Calculations on TiFe6Ge6 (space group P6/mmm) with r2SCAN yield a G-modulus of 89 GPa and a Young's modulus of 222 GPa. Calculations on the (110) AgZn2InPo4 surface (space group I-42m) with r2SCAN (remark: on the ZnPo side of (110), C next to Zn, H to Po) yield a final-state energy for CH4 dissociation onto adjacent sites (r2SCAN) of 1.56 eV. Calculations on AgFe(SeO3)2 (space group Pna2_1) with r2SCAN+U yield a formation energy from the elements of -1.04 eV per atom. With r2SCAN+rVV10, we obtain for the (111) surface of NbW (space group Cmmm) a workfunction of 4.70 eV.